Li2BaGeS4 (I-42m): theory against experiment

### Band gap
| source | value | notes |
|---|---|---|
| r²SCAN+rVV10 | 2.52 eV | calculated |
| r²SCAN+D3(BJ) | 2.58 eV | calculated |
| r²SCANh | 3.23 eV | calculated |
| DFT-PBE | 2.13 eV | calculated |
| DFT (LDA) | 1.91 eV | calculated |
| DFT-r2SCAN | 2.58 eV | calculated |
| DFT-PBEsol | 1.99 eV | calculated |
| vdW-DF-cx | 2.07 eV | calculated |
| DD-PBE0 | 3.51 eV | calculated |
| PBE0 | 3.96 eV | calculated |
| an optimally tuned hybrid with spin-orbit coupling | 4.02 eV | calculated |
| DFT-HSE06 | 3.25 eV | calculated |
| QSGW with the vertex | 4.26 eV | calculated |
| HSE06@PBE | 3.26 eV | calculated |
| experiment | 3.66 eV | tetragonal |

### Lattice constant a
| source | value | notes |
|---|---|---|
| DFT-PBEsol | 6.615 Å | calculated |
| DFT-r2SCAN | 6.666 Å | calculated |
| experiment | 6.638 Å | tetragonal |

### Density
| source | value | notes |
|---|---|---|
| DFT-r2SCAN | 3.23 g/cm³ | calculated |
| DFT-PBEsol | 3.35 g/cm³ | calculated |
| PBE0 | 3.25 g/cm³ | calculated |
| r²SCAN+rVV10 | 3.28 g/cm³ | calculated |
| HSEsol | 3.35 g/cm³ | calculated |
| vdW-DF-cx | 3.32 g/cm³ | calculated |
| r²SCANh | 3.24 g/cm³ | calculated |
| DFT-HSE06 | 3.25 g/cm³ | calculated |
| experiment | 3.303 g/cm³ | tetragonal, X-ray density |

### Lattice constant c
| source | value | notes |
|---|---|---|
| DFT-PBEsol | 7.971 Å | calculated |
| DFT-r2SCAN | 8.142 Å | calculated |
| experiment | 8.033 Å | tetragonal |